DFT results

Measurements on CaWO4 (I41/a) find a C33 of 125 GPa (scheelite, single crystal, 298 K), a C44 of 34 GPa (single crystal, 293 K), a Poisson's ratio of 0.299 (tetragonal, 293 K, Hill average of measured adiabatic single-crystal elastic constants), a longitudinal speed of sound of 4.697 km/s (tetragonal, 293 K, Hill average of measured adiabatic single-crystal elastic constants), a transverse speed of sound of 2.466 km/s (tetragonal, 293 K, Hill average of measured adiabatic single-crystal elastic constants) and a Debye temperature of 349.1 K (tetragonal, 293 K, from elastic constants, Hill average of single-crystal elastic constants). GGA-PBEsol predicts that scheelite CaWO4 has a C33 of 128.6 GPa, a C44 of 27.99 GPa, a Poisson's ratio from the Hill-averaged bulk and shear moduli of 0.342, a longitudinal wave velocity of the polycrystalline aggregate of 4.396 km s⁻¹, an isotropic aggregate VS of 2.152 km s⁻¹ and an elastic Debye temperature θD of 307.3 K.
Hartree-Fock predicts that CaZnSi2N4 (I-4, No. 82) has a theoretical bandgap of 11.71 eV.